DFT results

IrLaSr (space group Cmcm) by r2SCAN => Debye temperature from elastic constants 136.0 K
CsF3V (space group Pm-3m) by HSE06 => Debye temperature from elastic constants 365.1 K
niobium digermanide (space group I4/mmm) by PBEsol => Debye temperature from elastic constants 505.6 K
NaLi2H3I2ClBr3 (space group P1) by r2SCAN => Debye temperature from elastic constants 123.4 K